First-principles data

We ran TASK on C20H14S2 in P2_1/c and found that its harmonic mean of the directional hole effective masses is 3.234 m₀. When C9Fe3O9Te2 in P-1 (external pressure of 1 GPa) is calculated with DFT (LDA) (remark: doubtful), the harmonic mean of the directional hole effective masses is 4.668 m₀. We ran DFT (PBEsol) on TlHF2 in R-3m and found that its harmonic mean of the directional hole effective masses is 3.142 m₀, its Voigt–Reuss–Hill shear modulus is 3.28 GPa, its modulus of elasticity (Hill average) is 9.41 GPa, its stiffness matrix element C11 is 28.28 GPa and its stiffness matrix element C12 is 19.86 GPa. We ran rVV10 on CdPbO2 in Pmm2 (at 8 GPa) and found that its harmonic mean of the directional hole effective masses is 0.592 m₀.